Calculated properties

r2SCAN predicts that the Mn6 Nb1 V2(133) surface (space group Fmmm) has an E<sub>vac</sub> − E<sub>F</sub> of 4.35 eV.
r2SCAN gives the Ca1 Ni2(11-23) surface (space group P6/mmm) (no spin) an E<sub>vac</sub> − E<sub>F</sub> of 3.27 eV.
r2SCAN predicts that the Co1 Ga1 Mn4(001) surface (space group P4<sub>2</sub>/mmc) has an E<sub>vac</sub> − E<sub>F</sub> of 3.72 eV.
r2SCAN gives the Ge2 W1(102) surface (space group Pnma) an E<sub>vac</sub> − E<sub>F</sub> of 4.50 eV.
r2SCAN gives the (10-12) surface of VN (space group P63/mmc) an E<sub>vac</sub> − E<sub>F</sub> of 3.93 eV. Measurements on VN (Fm-3m) find a work function of 3.56 eV.
r2SCAN predicts that the Fe13 Si2(032) surface (space group P-1) has an E<sub>vac</sub> − E<sub>F</sub> of 4.74 eV.
r2SCAN predicts that the (10-13) surface of CrRu3Si2 (space group P-3m1) has an E<sub>vac</sub> − E<sub>F</sub> of 4.59 eV.
r2SCAN predicts that the Al3 Mn1(112) surface (space group I4/mmm) has an E<sub>vac</sub> − E<sub>F</sub> of 4.25 eV.
PBEsol gives the (100) surface of HfSb (space group P213) an E<sub>vac</sub> − E<sub>F</sub> of 4.01 eV.
r2SCAN predicts that the Co1 N2 Ta4(010) surface (space group Cmcm) has an E<sub>vac</sub> − E<sub>F</sub> of 3.72 eV.
r2SCAN predicts that the (010) surface of Hf2TiN (space group Immm) has an E<sub>vac</sub> − E<sub>F</sub> of 3.41 eV.
r2SCAN gives the Cu1 Ni2 Pd2(103) surface (space group I4/mmm) an E<sub>vac</sub> − E<sub>F</sub> of 4.64 eV.
r2SCAN gives the Fe1 Mn1 Si1(210) surface (space group Pnma) an E<sub>vac</sub> − E<sub>F</sub> of 4.75 eV.
r2SCAN gives the Ru1 Si4 Zr4(111) surface (space group C2/m) an E<sub>vac</sub> − E<sub>F</sub> of 3.89 eV.
r2SCAN predicts that the (100) surface of rock-salt TiN (space group Fm-3m) has an E<sub>vac</sub> − E<sub>F</sub> of 2.75 eV. As measured, TiN (Fm-3m) has a work function of 4.7 eV.
r2SCAN gives the (110) surface of TiWMn2 (space group Fm-3m) (no spin) an E<sub>vac</sub> − E<sub>F</sub> of 4.75 eV.
r2SCAN gives the In3 Pt1(011) surface (space group Immm) an E<sub>vac</sub> − E<sub>F</sub> of 3.91 eV.
r²SCAN+rVV10 predicts that the Cd1 Sb2 Sn1(12-1) surface (space group P2<sub>1</sub>/c) has an E<sub>vac</sub> − E<sub>F</sub> of 4.45 eV.
r2SCAN predicts that the Mn3 Si1(210) surface (space group Pm-3n) has an E<sub>vac</sub> − E<sub>F</sub> of 4.30 eV.
r2SCAN predicts that the Co4 Pt1(231) surface (space group I4/m) has an E<sub>vac</sub> − E<sub>F</sub> of 4.65 eV.
r2SCAN gives the (310) surface of NiP (space group Cmc21) (no spin) an E<sub>vac</sub> − E<sub>F</sub> of 5.27 eV.
r2SCAN predicts that the (121) surface of Ni9Sn (space group P4/m) has an E<sub>vac</sub> − E<sub>F</sub> of 4.77 eV.
PBEsol gives the C4 Ni1 Ta1 Tc1 W2 Zr3(110) surface (space group P4mm) (no spin) an E<sub>vac</sub> − E<sub>F</sub> of 4.15 eV.
r2SCAN gives the B3 Cr5(310) surface (space group I4/mcm) (no spin) an E<sub>vac</sub> − E<sub>F</sub> of 4.53 eV. As measured, B3 Cr5 (I4/mcm) has a work function of 2.74 eV (298 K).
r2SCAN predicts that the As2 Pd1 Y2(30-38) surface (space group P6<sub>3</sub>/mmc) has an E<sub>vac</sub> − E<sub>F</sub> of 3.79 eV.
r2SCAN predicts that the Cr1 Ge1(201) surface (space group P2<sub>1</sub>3) has an E<sub>vac</sub> − E<sub>F</sub> of 4.48 eV.
r2SCAN gives the Co1 In1 Pd1 Sc1(113) surface (space group P4/nmm) an E<sub>vac</sub> − E<sub>F</sub> of 3.98 eV.
r²SCAN+rVV10 predicts that the (311) surface of Co4Pd (space group C2/c) has an E<sub>vac</sub> − E<sub>F</sub> of 4.83 eV.
r2SCAN predicts that the (221) surface of B2 MgAu (space group Pm-3m) has an E<sub>vac</sub> − E<sub>F</sub> of 3.91 eV.
r2SCAN predicts that the (213) surface of FePd (space group I41/amd) has an E<sub>vac</sub> − E<sub>F</sub> of 4.40 eV.
PBEsol gives the C3 Co1 Zr3(120) surface (space group Pmmm) an E<sub>vac</sub> − E<sub>F</sub> of 3.92 eV.
r2SCAN predicts that the Co2 Mn1 Si1(010) surface (space group Imm2) has an E<sub>vac</sub> − E<sub>F</sub> of 4.55 eV.